cubic SrPt2 [#227] by DFT-r2SCAN -> density of states within about 0.4 eV of the Fermi level 0.533 states/eV per atom
rhombohedral HfZrCSe [#160], P substitutional on Se, 25% P-doped, under -2.4% (0001) epitaxial strain by DFT-PBEsol -> density of states within about 0.4 eV of the Fermi level 0.272 states/eV per atom
orthorhombic CuAlSnO4 [#74] by DFT (LDA) -> volume 10.8 Å³/atom
(10-10) hexagonal ZrSiC2 surface [#186], 11.5 Å thick by DFT-PBE -> ionization potential 2.70 eV
(010) orthorhombic Ca2Cu surface [#62], 4.1 Å thick by DFT-PBEsol -> mean distance to the nearest neighbour 2.672 Å, distance between the film's outermost nuclei 2.834 Å, shortest distance between two atoms 2.349 Å
(100) tetragonal Bi2NbVO8 surface [#119], 3.7 Å thick by LDA+U -> electron affinity 4.07 eV
orthorhombic TaW2 [#69] by PW91 -> density of states within about 0.2 eV of the Fermi level 0.440 states/eV per atom, mean Fermi velocity 8.063 10⁵ m/s
(110) chalcopyrite ZnSnP2 surface, 7.9 Å thick by vdW-DF-cx -> electron affinity 4.42 eV [experiment: ZnSnP2 (chalcopyrite, I-42d): electron affinity 4.25 eV]